Computed values

Within r2SCAN meta-GGA, a Zn atom (bonded to 4 O; 3.11 Å from the defect) at an O vacancy (charge +2; the missing O was bonded to 1 Ga and 2 Zn; nearest metals Zn at 2.2 Å, Ga at 2.3 Å, Zn at 2.5 Å, Zn at 3.1 Å and Ga at 3.7 Å) in amorphous InGaZnO<sub>4</sub> with a low mass density of 5.53 g cm⁻³ (remark: not checked against measurements; a learned potential made the glass; without the cell's charged background, about 0.2 eV higher per unit of positive charge; with the core hole its sign may differ) is found to have a Zn 1s BE shift (initial state only) vs. mean Zn BE of the defect-free film of -0.47 eV and a Zn 1s binding energy shift in the initial-state approximation, relative to the same atom without the defect of -0.07 eV.